Computed values

| crystal | space group | system | method | remark | result |
|---|---|---|---|---|---|
| inward hopping of B at the Si termination of tetragonal WSi2(112) | - | B coverage 1.2 × 10¹⁴ cm⁻², on-surface → subsurface (to 2.15 Å depth), lowest-energy site for each | r2SCAN+rVV10 on rescaled rev-vdW-DF2 geometries | not checked against measurements; metastable, as a structure with a displaced host atom lies lower; not the effective barrier, as the route passes a lower minimum that would trap the atom | energy of the saddle point relative to the starting site (without zero-point energy) 0.23 eV |
| Ni2Al3 | P-3m1 | free-standing 0.85 nm diameter [2-1-10] nanowire, 17 atoms per repeat, as Al10Ni7 | PBEsol on rescaled r2SCAN geometries | - | density of states at the Fermi level 0.639 states/(eV atom) |
| tantalum disilicide | P6222 | interstitial O atom (O_i), most stable configuration, O chemical potential from H2O (reactant) and H2 (product) | r2SCAN+rVV10 on rescaled r2SCAN geometries | not checked against measurements | solution energy (without zero-point energy) 2.31 eV; solution energy (with zero-point energy from r2SCAN) 2.09 eV |
| C | Fd-3m | Tc on C's site, charge +1, spin 1, about Td symmetry, nucleus: Tc with 12 C at 1.84 to 2.58 Å, part of the defect and with the most spin | r2SCAN on HSE06 geometries | not checked against measurements | quadrupole coupling eQVzz/h of ⁹⁹Tc 0.00 MHz |